Computed values

Task: estimate the DFT (r2SCAN) result for Hf₂Mn (Fd-3m).
Answer: E_form -0.06 eV per atom

Q: What does phonons alone in r²SCAN, at 300 K give for PrNiP (P63/mmc)?
A: The electronic mean free path ℓ at T = 300 K calculated with r²SCAN is 3.6 nm.

Task: estimate the hybrid DFT (HSE06) result for Sr₆CeO₈ (Fm-3m).
Answer: volume per atom 18.0 A^3/atom

Task: estimate the DFT (r2SCAN) result for CuGaSeS (Pmm2).
Answer: ρ_calc 5.04 g/cc, formation energy with respect to competing phases 19 meV per atom and cohesive energy 3.68 eV per atom

Task: estimate the perturbation theory (r²SCAN) result for Sr3P2 (I-42d).
Answer: clamped-ion permittivity ε∞ used for AMSET transport calculations 7.8

Task: estimate the DFT (r2SCAN) result for the SnAsN₃(100) surface (P2₁).
Answer: VBM depth below vacuum 4.43 eV

Task: estimate the time-dependent r²SCAN result for V₃B₂ (P4/mbm).
Answer: energy of the dominant peak in the electron energy-loss spectrum from time-dependent DFT 24.1 eV

Task: estimate the HISS result for Cu₂ZnSiSe₄ (Pmn2₁).
Answer: calculated bandgap energy Eg from HISS 2.15 eV and calculated excess of the smallest direct bandgap over the fundamental bandgap at the HISS level 0.00 eV
In experiments on Cu2ZnSiSe4 (Pmn21), the band gap is 2.2 eV (wurtz-stannite, indirect, E parallel to c, extrapolated to 0 K).

Task: estimate the r²SCANh result for hexagonal La2O3 (P-3m1).
Answer: static k value 25.1
As measured, La2O3 (P-3m1) has a static permittivity of 30 (approximate).

Q: What does Boltzmann equation in PET-MAD, on a structure that the potential relaxed and DFT didn't give for ZnSO₃ (Pnma) (temperature: 300)?
A: The orientationally averaged κph at T = 300 K from the BTE with MLIP force constants is 1.44 W m⁻¹ K⁻¹, the lattice thermal conductivity along the most conductive direction at 300 K from the Boltzmann transport equation with a machine-learned potential is 1.71 W m⁻¹ K⁻¹, the κL along the lowest-κ direction at 300 K (MLIP, BTE) is 1.29 W m⁻¹ K⁻¹, the max/min LTC anisotropy at 300 K (MLIP-BTE) is 1.33, the mean phonon thermal conductivity κph at 300 K for isotopically pure material (Boltzmann transport, machine-learned force field) is 1.44 W m⁻¹ K⁻¹ and the mean relative phonon linewidth at 300 K (BTE, machine-learning potential) is 6.18 %.

Q: What does r²SCAN+U give for orthorhombic perovskite CaCrO₃?
A: The ρ_calc is 4.44 g/cc and the formation energy with respect to competing phases is 46 meV per atom.

Q: What does r²SCAN+rVV10 give for Sc₃S₄ (C2/m)?
A: The bulk elastic modulus is 88 GPa.

Task: estimate the r²SCAN0 result for AlTa₂O₆ (Cmmm).
Answer: magnetization M 0.00 Bohr magnetons per atom

Q: What does ensemble Monte Carlo (on r²SCAN's valleys corrected by HSE06, with an input set by hand) give for chalcopyrite CuBS₂ (bands: hse06, direction: fastest, kelvin: 300, field: 100, length: 50, screening: 0.039) (remark: with an input chosen by hand)?
A: The MC-simulated electron mobility μn along the applied field is 530 cm²/(V s).

Task: estimate the phonons at Γ and the response to a field (r²SCAN) result for ScGaO3 (Pnma).
Answer: low-frequency dielectric constant used as input to AMSET 24.9 and effective POP energy 74 meV

Q: What does DFT (r2SCAN) give for the Sr₃Zn₄Al₂(40-1) surface (C2/m)?
A: The work function φ is 3.03 eV.